1. Ag₂SiS₃ [#9]: HISS Debye characteristic temperature from elastic data 239.2 K
2. In₃B₂As₅ [#44]: GGA-PBEsol Debye characteristic temperature from elastic data 319.9 K